the cleavage of the Si–Si bond in the Si cluster model Si(OH)F2-SiH3 by aqueous OH⁻ (associative pathway, 3 additional explicit waters, etchant concentration 1 mol/L) was studied in ωB97M-V/SMD//B3LYP-D4 (remark: this method missed its lab check), where its electronic energy of the reactant complex relative to the separated reactants equals -102.5 kJ/mol, its electronic energy of the first transition state relative to the separated reactants (Si-O forms and 2 H transfers) equals -55.7 kJ/mol, its electronic energy of the intermediate relative to the separated reactants (adduct) equals -132.2 kJ/mol, its electronic energy of the second transition state relative to the separated reactants (Si-Si breaks and H transfer) equals -70.7 kJ/mol and its electronic energy of the product complex relative to the separated reactants equals -240.0 kJ/mol.
the aqueous oxidation of the Si-H bond of SiH2(GeH3)-H (a cluster model of SiGe) by peracetic acid (3 further explicit waters, etchant at 1 mol/L, multistep oxidation) was studied in ωB97M-V/SMD//B3LYP-D4 (remark: this method missed its lab check), where its electronic energy of the reactant complex relative to the separated reactants equals -27.4 kJ/mol, its electronic energy of the first transition state relative to the separated reactants (Si-O forms and 2 H transfers) equals 48.1 kJ/mol, its electronic energy of the intermediate relative to the separated reactants (adduct) equals 46.4 kJ/mol, its electronic energy of the second transition state relative to the separated reactants (H-O forms, Si-H breaks, O-O breaks and H transfer) equals 93.2 kJ/mol and its electronic energy of the product complex relative to the separated reactants equals -455.9 kJ/mol.
Within ωB97M-V/SMD//B3LYP-D4, the aqueous cleavage of the B-F bond of [B(OH)2F-F]⁻ by water (helped by HF) (3 further explicit waters, etchant at 1 mol/L, dissociative path) (remark: this method missed its lab check) is found to have an electronic energy of the reactant complex relative to the separated reactants of -50.6 kJ/mol, an electronic energy of the first transition state relative to the separated reactants (B-F breaks and H transfer) of -6.9 kJ/mol, an electronic energy of the intermediate relative to the separated reactants (with the bond broken and nothing in its place) of -24.5 kJ/mol, an electronic energy of the second transition state relative to the separated reactants (B-O forms and H transfer) of -16.8 kJ/mol and an electronic energy of the product complex relative to the separated reactants of -24.7 kJ/mol.
Within ωB97M-V/SMD//B3LYP-D4, the aqueous oxidation of the Si-Si bond of Si(GeH3)(SiH3)(OH)-SiH3 (a cluster model of SiGe) by HO2⁻ (3 further explicit waters, etchant at 1 mol/L, multistep oxidation) (remark: this method missed its lab check) is found to have an electronic energy of the reactant complex relative to the separated reactants of -73.8 kJ/mol, an electronic energy of the first transition state relative to the separated reactants (Si-O forms) of -46.6 kJ/mol, an electronic energy of the intermediate relative to the separated reactants (adduct) of -69.7 kJ/mol, an electronic energy of the second transition state relative to the separated reactants (Si-O forms, Si-Si breaks, O-O breaks and H transfer) of -47.8 kJ/mol and an electronic energy of the product complex relative to the separated reactants of -592.3 kJ/mol.